Simulation summary

Calculations on a neutral native O interstitial in β-Ga₂O₃ (simulation box of 30 atoms) with r2SCAN yield a maximum change in position of a host atom of 0.975 Å.
With r2SCAN, we obtain for a neutral Li interstitial in Al3P2As (Imm2) (30-atom cell) a maximum change in position of a host atom of 0.071 Å.
With PBEsol, we obtain for a neutral B interstitial in Pt (Fm-3m) (27-atom cell) a maximum change in position of a host atom of 0.096 Å.
With PBEsol, we obtain for the neutral O interstitial in Al1 Fe2 Mn1 (#139) (simulation box of 32 atoms) a maximum change in position of a host atom of 0.330 Å.
With PBE, we obtain for a neutral native In interstitial in ordered InAs₀.₅Sb₀.₅ (#156) (simulation box of 36 atoms) a maximum change in position of a host atom of 0.210 Å.
With PBEsol, we obtain for the neutral C interstitial in body-centered cubic Li (simulation box of 54 atoms) a maximum change in position of a host atom of 0.796 Å.
Calculations on the neutral Li interstitial in perovskite KMgF₃ (#221) (simulation box of 40 atoms) with r2SCAN yield a maximum change in position of a host atom of 0.356 Å.
With PBEsol, we obtain for a neutral Pb interstitial in Pb2CdS2Se (P-3m1) (24-atom cell) a maximum change in position of a host atom of 2.297 Å.
Calculations on the neutral H interstitial in ordered WS₀.₅Se₀.₅Te (#156) (simulation box of 24 atoms) with r2SCAN+rVV10 yield a maximum change in position of a host atom of 0.041 Å.
With PBEsol, we obtain for a neutral N interstitial in ScAlN2 (P4/mmm) (32-atom cell) a maximum change in position of a host atom of 0.655 Å.
With PBE, we obtain for the neutral H interstitial in Ge1 Hf3 O8 (#215) (simulation box of 24 atoms) a maximum change in position of a host atom of 0.197 Å.
With PBEsol, we obtain for a neutral native W interstitial in O3 W1 (#123) (biaxial ε_∥ = -0.5% on (001), 32 atoms/cell) a maximum change in position of a host atom of 0.581 Å.
With PBE, we obtain for the neutral C interstitial in Ba1 P1 Pt1 (#198) (simulation box of 24 atoms) a maximum change in position of a host atom of 0.636 Å.
Calculations on a neutral native Si interstitial in ordered Sn₀.₁₂₅Si₀.₃₇₅Ge₀.₅ (#156) (simulation box of 32 atoms) with LDA yield a maximum change in position of a host atom of 1.948 Å.
Calculations on a neutral native O interstitial in ordered Ge₀.₅Si₀.₅O₂ (#65) (24-atom supercell at +2% (001) epitaxial strain, {001} in tetragonal indexing) with PBEsol yield a maximum change in position of a host atom of 0.690 Å.
Calculations on a neutral native N interstitial in C1 N1 Nb1 Ti1 (#160) (simulation box of 28 atoms) with PBEsol yield a maximum change in position of a host atom of 0.212 Å.